Q: What does DFT (r2SCAN) give for Sr2Rh9B6 (P6/mmm)?
A: The abs. cross section per particle volume (small sphere in water, 400–700 nm) is 21 μm²/μm³ and the abs. cross section per particle volume (small sphere in water, 700–1350 nm) is 5.9 μm²/μm³.

Task: estimate the hybrid DFT (HSE06) result for BaCdOSe (P6₃mc).
Answer: theoretical smallest direct band-gap energy E_g,dir 2.66 eV, theoretical band gap in the presence of spin-orbit coupling 2.53 eV and theoretical E_g^dir (with SOC) 2.53 eV

Q: What does DFT (r2SCAN) give for Au₂Dy₅Sb (I4/mcm) (remark: metallic, and in good metals electrons carry most of the heat)?
A: The Pugh's ductility index (B/G) is 2.55, the longitudinal sound velocity v_L is 3.20 km s⁻¹, the v_t is 1.63 km s⁻¹, the average speed of sound is 1.82 km s⁻¹, the T_Debye is 183 K and the minimal lattice thermal conductivity (k_min) is 0.41 W/m·K.

Q: What does DFT (r2SCAN) give for MgPdPtGa (F-43m)?
A: The plasma frequency ω_p is 7.54 eV, the √⟨v_F²⟩ is 9.32 ×10⁵ m/s and the λ × ρ_0 is 8.29 ×10⁻¹⁶ Ω m².